Calculated properties

pristine W(110) against AlN(0001) whose top-layer Al atoms carry NH2 (75%) or NH3 (25%), initial uptake of tetrakis(dimethylamido)hafnium after the inhibitor 3-hexyne (100 Pa; a layer with a one-molecule gap in each cell wherever it stays), under 10 Pa of precursor by transition-state theory on r2SCAN+rVV10 (no better than guessing on published processes) (remark: this method missed its lab check on sticking probabilities; first steps on ideal surfaces, not a film's selectivity; this approach missed its lab check on selectivity; uptake on W(110) is rough) → log10 of the ratio of the uptake rate on W(110) to that on AlN at 150 °C 0.8, log10 of the ratio of the uptake rate on W(110) to that on AlN at 250 °C 0.2, log10 of the ratio of the uptake rate on W(110) to that on AlN at 350 °C -0.2